SbSe (space group C2/m)
functional: r2SCAN+D3(BJ)
cell parameter a: 14.29 Å
lattice parameter b: 3.932 Å
length of lattice vector c: 4.208 Å
crystal density: 5.702 g cm⁻³
average distance from each atom to its closest neighbor: 2.659 Å
lattice angle β of the conventional cell: 98.42 deg

tetragonal HfZrBi (space group I4mm, tetragonal), neutral missing Bi atom (v_Bi), 27-atom supercell, elemental reference states
functional: OFR2
remark: doubtful: it includes the strain energy of another functional's geometry
energy of formation: 3.27 eV